Computed values

TiNb2Ga4 (I4/mmm), (101) surface, 12.6 Å film
functional: mBEEF
remark: doubtful: it includes the strain energy of another functional's geometry
surface energy σ: 1.66 J/m²

SrLa2O4 (Fd-3m), Hf substituting for La, 1 in 8
functional: optB88-vdW
remark: doubtful: the moment doesn't fit the electron count, so bands are partly filled on this k-mesh
net μ_spin per cell: 0.888 μ_B
maximum spin magnetic moment on a single atom: 0.061 μ_B

Ag2Al2Se3Te (C2), S substituting for Te, 1 in 4
functional: PBEsol
ΔE_sub: -0.88 eV

In3Ga2P3Sb2 (Cm)
functional: r2SCAN
conduction-band effective mass: 0.05 m_e